With r²SCAN, we obtain for a Ga atom (bonded to 4 O at 1.84 to 1.96 Å) in amorphous In-Ga mixed oxide with a molar In-to-Ga ratio of 1:5 (defect-free, melt-quenched sample 6) (remark: such values missed their lab check; a learned potential made the glass) a C_Q (e²qQ/h) of ⁷¹Ga of -28.3 MHz and a quadrupole asymmetry parameter η of 0.66.
With HSE06 on r²SCAN geometries, we obtain for a Ga atom (bonded to 4 O; 3.46 Å from the defect) at an O vacancy (charge +2; the missing O was bonded to 2 In, 1 Ga and 1 Zn; nearest metals In at 2.3 Å, In at 2.6 Å, Zn at 2.7 Å, Ga at 2.7 Å and In at 3.4 Å) in amorphous In-Ga-Zn oxide (In:Ga:Zn = 2:3:1) (remark: such values missed their lab check; a learned potential made the glass) a C_Q (e²qQ/h) of ⁷¹Ga of 13.1 MHz.
Calculations on a Ga atom (bonded to 4 O; 2.93 Å from the defect) at an O vacancy (charge +2; the missing O was bonded to 2 Ga and 1 Zn; nearest metals Zn at 2.2 Å, Ga at 2.4 Å, Ga at 2.9 Å, Zn at 3.3 Å and Ga at 3.3 Å) in amorphous Ga-Zn oxide (Ga:Zn = 5:1) with HSE06 on r²SCAN geometries (remark: such values missed their lab check; a learned potential made the glass; includes a lasting rearrangement of the glass) yield a C_Q (e²qQ/h) of ⁷¹Ga of 26.5 MHz.
With HSE06 on r²SCAN geometries, we obtain for a Ga atom (bonded to 5 O at 1.89 to 2.04 Å) in amorphous In-Ga oxide (In:Ga = 1:1) (defect-free, quenched sample 7) (remark: such values missed their lab check; a learned potential made the glass) a C_Q (e²qQ/h) of ⁷¹Ga of 11.8 MHz.
With r²SCAN, we obtain for a Ga atom (neighbours O at 1.81, 1.81, 1.86 and 1.94 Å; nearest metal Zn at 3.11 Å; 3.5 Å from the defect) at an O vacancy (charge +2; the missing O was bonded to 1 In and 2 Ga; nearest metals In at 1.9 Å, Ga at 2.2 Å, Ga at 2.7 Å, Ga at 3.4 Å and Ga at 3.5 Å) in amorphous phase of In-Ga-Zn-O with 3:2:1 cation stoichiometry (remark: such values missed their lab check; a learned potential made the glass; includes a lasting rearrangement of the glass) a C_Q (e²qQ/h) of ⁷¹Ga of -23.9 MHz and a quadrupole asymmetry parameter η of 0.68.
With HSE06 on r²SCAN geometries, we obtain for a Ga atom (bonded to 4 O; 3.26 Å from the defect) at an O vacancy (charge 0; the missing O was bonded to 4 Zn; nearest metals Zn at 1.8 Å, Zn at 1.8 Å, Zn at 1.9 Å, Zn at 3.0 Å and Ga at 3.3 Å) in amorphous Ga-Zn mixed oxide with a molar Ga-to-Zn ratio of 1:1 (remark: such values missed their lab check; a learned potential made the glass) a C_Q (e²qQ/h) of ⁷¹Ga of -10.4 MHz.
Calculations on a Ga atom (bonded to 4 O; 3.95 Å from the defect) at interstitial H (charge -1; as H on metal; nearest metals Ga at 1.6 Å, Ga at 2.3 Å, Ga at 3.0 Å, Ga at 3.1 Å and Ga at 3.2 Å) in am-Ga2O3 with LAK on r²SCAN geometries (remark: such values missed their lab check; a learned potential made the glass; usually not the lowest form at this charge) yield a C_Q (e²qQ/h) of ⁷¹Ga of -19.9 MHz.
With HSE06 on r²SCAN geometries, we obtain for a Ga atom (bonded to 4 O; to 5 O without the defect; 2.30 Å from the defect) at an O vacancy with one H 3.1 Å away (charge -1; as H on metal; the missing O was bonded to 3 Ga; the metals nearest to the vacant site are Ga at 1.6 Å, Ga at 2.3 Å, Ga at 2.6 Å, Ga at 3.0 Å and Zn at 3.2 Å) in amorphous phase of In-Ga-Zn-O with 1:4:1 cation stoichiometry (remark: such values missed their lab check; a learned potential made the glass; it may ionize in a larger cell; metals trap two of the electrons, and in HSE06 such forms are almost never as stable as charge +1; includes a lasting rearrangement of the glass) a C_Q (e²qQ/h) of ⁷¹Ga of -12.3 MHz.
Calculations on a Ga atom (bonded to 4 O; 3.96 Å from the defect) at an O vacancy (charge 0; the missing O was bonded to 3 Ga; nearest metals Ga at 1.4 Å, Ga at 1.9 Å, Ga at 2.7 Å, Zn at 3.2 Å and Ga at 3.5 Å) in amorphous Ga-Zn oxide (Ga:Zn = 2:1) with LAK on r²SCAN geometries (remark: such values missed their lab check; a learned potential made the glass) yield a C_Q (e²qQ/h) of ⁷¹Ga of 14.2 MHz.
With r²SCAN, we obtain for a Ga atom (bonded to 4 O; 3.95 Å from the defect) at an O vacancy (charge 0; the missing O was bonded to 2 In and 2 Ga; nearest metals Ga at 1.5 Å, In at 1.8 Å, In at 2.2 Å, Ga at 2.5 Å and Ga at 3.7 Å) in amorphous In-Ga mixed oxide with a molar In-to-Ga ratio of 1:2 (remark: such values missed their lab check; a learned potential made the glass; the sign means little, as η is near 1) a C_Q (e²qQ/h) of ⁷¹Ga of 24.1 MHz and a quadrupole asymmetry parameter η of 0.99.
With HSE06 on r²SCAN geometries, we obtain for a Ga atom (neighbours O at 1.82, 1.83 and 1.87 Å; H at 1.64 Å; nearest metal Ga at 3.11 Å; 1.64 Å from the defect) at an O vacancy holding two H (charge 0; as two H on metals; the missing O was bonded to 3 In and 1 Ga; nearest metals Ga at 1.9 Å, In at 2.3 Å, In at 2.4 Å, In at 2.8 Å and Zn at 3.3 Å) in amorphous InGaZnO4 of low density (5.53 g/cm³) (remark: such values missed their lab check; a learned potential made the glass; includes a lasting rearrangement of the glass) a C_Q (e²qQ/h) of ⁷¹Ga of -14.0 MHz and a quadrupole asymmetry parameter η of 0.16.
With HSE06 on r²SCAN geometries, we obtain for a Ga atom (bonded to 4 O; 3.04 Å from the defect) at an O vacancy with one H 2.2 Å away (charge -1; as H on metal; the missing O was bonded to 1 In, 1 Ga and 2 Zn; the metals nearest to the vacant site are Zn at 1.4 Å, Ga at 1.5 Å, Zn at 2.0 Å, In at 2.4 Å and Zn at 3.4 Å) in amorphous In-Ga-Zn oxide (In:Ga:Zn = 4:2:3) (remark: such values missed their lab check; a learned potential made the glass; it may ionize in a larger cell; metals trap two of the electrons, and in HSE06 such forms are almost never as stable as charge +1) a C_Q (e²qQ/h) of ⁷¹Ga of -17.2 MHz.
With r²SCAN, we obtain for a Ga atom (bonded to 5 O and 1 H; to 4 O without the defect; 1.81 Å from the defect) at interstitial H (charge -1; as H on metal; nearest metals Zn at 1.6 Å, Ga at 1.8 Å, Ga at 2.6 Å, Ga at 3.2 Å and In at 3.2 Å) in amorphous phase of In-Ga-Zn-O with 1:2:1 cation stoichiometry (remark: such values missed their lab check; a learned potential made the glass; usually not the lowest form at this charge; includes a lasting rearrangement of the glass; the sign means little, as η is near 1) a C_Q (e²qQ/h) of ⁷¹Ga of 11.2 MHz and a quadrupole asymmetry parameter η of 0.96.
With r²SCAN, we obtain for a Ga atom (bonded to 4 O at 1.84 to 1.87 Å) in amorphous In-Ga oxide (In:Ga = 2:1) (defect-free, quenched sample 3) (remark: such values missed their lab check; a learned potential made the glass) a C_Q (e²qQ/h) of ⁷¹Ga of 17.8 MHz and a quadrupole asymmetry parameter η of 0.46.
With HSE06 on r²SCAN geometries, we obtain for a Ga atom (bonded to 4 O; to 5 O without the defect; 2.30 Å from the defect) at an O vacancy (charge 0; the missing O was bonded to 2 Ga and 2 Zn; nearest metals Zn at 1.5 Å, Ga at 1.5 Å, Zn at 2.3 Å, Ga at 2.3 Å and Ga at 3.5 Å) in amorphous phase of In-Ga-Zn-O with 1:3:2 cation stoichiometry (remark: such values missed their lab check; a learned potential made the glass) a C_Q (e²qQ/h) of ⁷¹Ga of 21.9 MHz.